Computed values

PBEsol+DMFT predicts that the point defect In_Ga (9-fold site) in tetragonal Ga5Mn (space group I4/mcm) (1 in 20) has a largest lasting moment of a d shell in the paramagnet of 2.220 μB and a largest instantaneous moment of a d shell of 2.760 μB. PBEsol+DMFT predicts that kotulskite (PdTe) has a largest lasting moment of a d shell in the paramagnet of 0.028 μB and a largest instantaneous moment of a d shell of 0.746 μB. PBEsol+DMFT predicts that the point defect Hg_Al in cubic AlV3 (space group Pm-3n) (1 in 8) has a largest lasting moment of a d shell in the paramagnet of 0.467 μB and a largest instantaneous moment of a d shell of 1.966 μB. PBEsol+DMFT predicts that Br substituting for F (next to 1 Ca and 2 V) in CaVF4 (space group I41md) (1 in 16) has a largest lasting moment of a d shell in the paramagnet of 2.976 μB and a largest instantaneous moment of a d shell of 3.011 μB. PBEsol+DMFT gives the (110) surface of K2VBr6 (space group C2/m) (11.7 Å film) a largest lasting moment of a d shell in the paramagnet of 1.125 μB and a largest instantaneous moment of a d shell of 1.743 μB. PBEsol+DMFT predicts that orthorhombic Ga6Co5Mn (space group Immm) has a largest lasting moment of a d shell in the paramagnet of 1.421 μB and a largest instantaneous moment of a d shell of 2.299 μB. PBEsol+DMFT predicts that orthorhombic Pd2GdSi2 (space group Fmmm) has a largest lasting moment of a d shell in the paramagnet of 0.017 μB, a largest instantaneous moment of a d shell of 0.754 μB and a mass enhancement of the quasiparticles of 1.012. PBEsol+DMFT gives a neutral Sc vacancy in Sc4TiAl3 (space group P4/mmm) (32-atom cell) a largest lasting moment of a d shell in the paramagnet of 1.904 μB and a largest instantaneous moment of a d shell of 2.307 μB. PBEsol+DMFT gives a tetragonal CoHf2N2(001) slab (space group I4/mmm) (11.6 Å film) a largest lasting moment of a d shell in the paramagnet of 0.436 μB, a largest instantaneous moment of a d shell of 1.426 μB and a mass enhancement of the quasiparticles of 1.776. PBEsol+DMFT gives monoclinic Au7Mn (space group C2/m) a largest lasting moment of a d shell in the paramagnet of 3.914 μB and a largest instantaneous moment of a d shell of 3.994 μB. PBEsol+DMFT predicts that a tetragonal ZnRh2(001) slab (space group I4/mmm) (5.5 Å film) has a largest lasting moment of a d shell in the paramagnet of 0.366 μB, a largest instantaneous moment of a d shell of 1.228 μB and a mass enhancement of the quasiparticles of 1.544. PBEsol+DMFT gives WCo3 (space group I4/mmm) a largest lasting moment of a d shell in the paramagnet of 0.257 μB, a largest instantaneous moment of a d shell of 1.460 μB and a mass enhancement of the quasiparticles of 1.480. PBEsol+DMFT gives an isolated sheet of MoTe2 a largest lasting moment of a d shell in the paramagnet of 0.000 μB and a largest instantaneous moment of a d shell of 1.788 μB. PBEsol+DMFT predicts that tetragonal Pt4CrV3 (space group I4/mmm) has a largest lasting moment of a d shell in the paramagnet of 1.152 μB, a largest instantaneous moment of a d shell of 2.388 μB and a mass enhancement of the quasiparticles of 1.745. PBEsol+DMFT predicts that a tetragonal CuIr8(110) slab (space group I4/mmm) (11.4 Å film) has a largest lasting moment of a d shell in the paramagnet of 0.012 μB, a largest instantaneous moment of a d shell of 0.396 μB and a mass enhancement of the quasiparticles of 1.001. PBEsol+DMFT predicts that the point defect Hf_Ti (site 3 of 3) in monoclinic CrTi5N6 (space group C2/m) (1 in 15) (remark: not the ground state) has a largest lasting moment of a d shell in the paramagnet of 1.493 μB and a largest instantaneous moment of a d shell of 2.216 μB.